DFT results

formula  functional  remark  ΔEr (each adsorbed species calculated separately) [eV]
CH₃C(O)₂CHC(CH₂)O* → CH₃C(O)₂CHC(CH)O* + H* on Rh(100)  r2SCAN+rVV10//rev-vdW-DF2  not checked against measurements  0.30
H–N bond cleavage in adsorbed NH on Ir(100), leaving H* and N*  RPBE//rev-vdW-DF2  not checked against measurements  0.26